Computed values

At the r²SCAN level, the (001) surface plane of tetragonal Ir2Rh intermetallic (I4/mmm) (slab thickness = 11.4 Å) shows a ⟨d_NN⟩ of 2.663 Å, a film thickness measured between the outermost atomic centers of 9.435 Å and a shortest interatomic contact of 2.645 Å.
According to r²SCAN, the (100) surface plane of tetragonal Cu3SbTe4 (I-42m) (slab thickness = 15.1 Å) has a ⟨d_NN⟩ of 2.564 Å, a film thickness measured between the outermost atomic centers of 14.90 Å and a shortest interatomic contact of 2.482 Å.
According to r²SCAN, the (001) surface plane of monoclinic CoVO4 (cobalt vanadium oxide) (C2/m) (slab thickness = 11.8 Å) has a ⟨d_NN⟩ of 1.757 Å, a film thickness measured between the outermost atomic centers of 10.21 Å and a shortest interatomic contact of 1.635 Å.
According to HSE06+D3, a nanosheet of monoclinic InBiS (indium bismuth sulfide) (C2/m) (1-layer-thick film) has a ⟨d_NN⟩ of 2.653 Å, a z_max − z_min of the atomic positions of 3.108 Å, a length of lattice vector a of 4.063 Å and a lattice parameter b of 7.972 Å.